[VASP (RPBE)] −2% strained Cu3Rh/Co/Rh(111) surface: minimum energy change for swapping with a second-layer atom = 0.55 eV, ΔE(OH) − ΔE_scaling(OH) = -0.10 eV, ORR overpotential η_ORR = 1.18 V, overpotential for the hydrogen evolution reaction = 0.07 V
[HSE06+D3] TlBi4O4Cl7 (Cc): net magnetization = 0.00 μB per atom
[the study of a defect (r2SCAN+rVV10, against HSE06's band edges, with one trapped carrier's self-interaction removed)] Ag2 Cl6 Te1 (P-31m), H_i center: defect formation energy E_f (E_F at midgap, most favorable chemical potentials) = 1.18 eV
[DFT (r2SCAN)] intermetallic VRh (Cmmm): E_f = -0.44 eV per atom
[the study of adsorption in BEEF-vdW (on RPBE's structures)] intermetallic MgPtBi (111) surface (F-43m): BEEF-vdW ensemble uncertainty in the H adsorption energy = 0.09 eV, σ(E_ads) of CH3 from the BEEF-vdW ensemble = 0.13 eV, BEEF-vdW error estimate for the adsorption energy of H relative to that of CH3 = 0.07 eV
[DFT (r2SCAN)] La2ScAlO6 (R-3): volumetric mass density = 6.14 g/cm3, energy relative to the most stable decomposition products = 19 meV per atom, cohesive energy E_c = 6.96 eV per atom
[vdW-DF-cx] I2 La2 Te1 (R-3m): calculated energy band gap = 0.00 eV
[r2SCAN, with faces that PET-OMat relaxed and DFT didn't] Ti2InB2 (P-6m2), face: (0 0 1): E_f of a 5 nm particle (ML-relaxed slabs, no DFT relaxation) = -0.617 eV per atom
[DFT (PBE)] PtNbS2 (platinum niobium sulfide) (P-6m2), (10-12) slab: surface energy σ = 0.92 J/m²
[DFT (r2SCAN)] B1 Ba2 H4 P1 (R3m): volumetric mass density = 3.55 g/cm3, energy relative to the most stable decomposition products = -50 meV per atom, cohesive energy E_c = 3.64 eV per atom
[HSE06, changed by as much as spin-orbit coupling changes PBE's] HgU2O7 (C2/m), gap: HSE06, wavelength: 589, thickness: 500: calculated SOC-corrected band gap = 2.81 eV
[our DFT code (r2SCAN)] Si with 5% Ge, doped with 10^19.2 cm⁻³ B, grown at 900 °C: log₁₀ of the hole density in cm⁻³ = 19.20, decimal logarithm of the solubility in atoms per cubic centimetre = 19.60, supersaturation (μ − μ_sat) = -0.129 eV